Simulation summary

According to rev-vdW-DF2, N in place of one Ir atom 2.2 Å below the Ir(111) surface (N relaxes off the site) (remark: this method missed its lab check on pure metals) has a substitution energy (N taken from gaseous NH3 minus 3/2 H2, Ir returned to solid Ir) of 3.85 eV and a segregation energy (from the like site 4.4 Å deep, negative if this site is favored) of -0.66 eV.
According to RPBE on rescaled rev-vdW-DF2 geometries, Ge substituting for one Al atom in the top layer of Al/Ru-terminated RuAl(110) (remark: the same calculation in rev-vdW-DF2 missed its lab check on pure metals) has a substitution energy (Ge taken from solid Ge, Al returned to solid Al) of -0.03 eV and a segregation energy (from the like site 4.2 Å deep, negative if this site is favored) of -0.59 eV.
According to RPBE on rescaled rev-vdW-DF2 geometries, the (112) slab of tetragonal MoSi2 with one Al atom substituted at the Mo site 3.1 Å below its Si-terminated surface (remark: the same calculation in rev-vdW-DF2 missed its lab check on pure metals) has a substitution energy (Al taken from solid Al, Mo returned to solid Mo) of 2.50 eV and a segregation energy (from the like site 5.0 Å deep, negative if this site is favored) of -0.28 eV.
At the BEEF-vdW on rescaled rev-vdW-DF2 geometries level, Cl substituting for one Mo atom at a depth of 0.7 Å in Mo(111) (Cl displaced from the lattice site after relaxation) (remark: the same calculation in rev-vdW-DF2 missed its lab check on pure metals) shows a substitution energy (Cl taken from gaseous HCl minus ½ H2, Mo returned to solid Mo) of -0.75 eV and a segregation energy (from the like site 5.2 Å deep, negative if this site is favored) of -5.05 eV.
According to rev-vdW-DF2, Ge-substituted NbSi2(10-12) (Si-terminated, one Si → Ge, site depth 1.9 Å) (remark: this method missed its lab check on pure metals) has a substitution energy (Ge taken from solid Ge, Si returned to solid Si) of 0.45 eV and a segregation energy (from the like site 4.1 Å deep, negative if this site is favored) of 0.06 eV.
According to RPBE on rescaled rev-vdW-DF2 geometries, the Ti_Ni defect 0.3 Å beneath the Ni/Si-terminated (111) surface of NiSi (cell edges b₀ < a₀ < c₀, Ti sits off the site in the optimized structure) (remark: the same calculation in rev-vdW-DF2 missed its lab check on pure metals) has a substitution energy (Ti taken from solid Ti, Ni returned to ferromagnetic solid Ni) of 0.23 eV and a segregation energy (from the like site 4.0 Å deep, negative if this site is favored) of -0.86 eV.
At the BEEF-vdW on rescaled rev-vdW-DF2 geometries level, one Br atom filling a single Si vacancy in the top atomic layer of the Si-terminated (111) facet of NiSi2 (Br displaced from the lattice site after relaxation) (remark: the same calculation in rev-vdW-DF2 missed its lab check on pure metals; metastable, as the impurity lies lower away from the site) shows a substitution energy (Br taken from gaseous HBr minus ½ H2, Si returned to solid Si) of -0.12 eV and a segregation energy (from the like site 4.6 Å deep, negative if this site is favored) of -3.53 eV.
According to RPBE on rescaled rev-vdW-DF2 geometries, Ga_Ru in the outermost atomic layer of Ru(0001) (remark: the same calculation in rev-vdW-DF2 missed its lab check on pure metals) has a substitution energy (Ga taken from gaseous GaH3 minus 3/2 H2, Ru returned to solid Ru) of -2.60 eV and a segregation energy (from the like site 4.2 Å deep, negative if this site is favored) of -1.41 eV.
At the rev-vdW-DF2 level, B-substituted CoSi2(111) (Si-terminated, one Si → B, site depth 6.1 Å) (remark: this method missed its lab check on pure metals; the thin clean slab is slightly more stable with its upper planes slid; a whole plane shifted sideways, so it may depend on the slab's size) shows a substitution energy (B taken from gaseous BH3 minus 3/2 H2, Si returned to solid Si) of 0.41 eV.
According to r²SCAN+rVV10 on rescaled rev-vdW-DF2 geometries, Ge-substituted IrSi(011) (Si-terminated, one Si → Ge, site depth 1.5 Å) (indices refer to a cell with b < a < c) (remark: the same calculation in rev-vdW-DF2 missed its lab check on pure metals) has a substitution energy (Ge taken from solid Ge, Si returned to solid Si) of 0.82 eV and a segregation energy (from the like site 4.5 Å deep, negative if this site is favored) of -0.03 eV.
According to rev-vdW-DF2, Si substituting for one Rh atom at a depth of 4.0 Å in Rh(110) (remark: this method missed its lab check on pure metals) has a substitution energy (Si taken from solid Si, Rh returned to solid Rh) of -1.36 eV and a segregation energy (from the like site 5.2 Å deep, negative if this site is favored) of -0.04 eV.
At the BEEF-vdW on rescaled rev-vdW-DF2 geometries level, Mo in place of one Cu atom in the top plane of the Cu(111) surface (remark: the same calculation in rev-vdW-DF2 missed its lab check on pure metals; magnetic, but relaxed without spin) shows a substitution energy (Mo taken from solid Mo, Cu returned to solid Cu) of 2.37 eV and a segregation energy (from the like site 4.1 Å deep, negative if this site is favored) of 0.52 eV.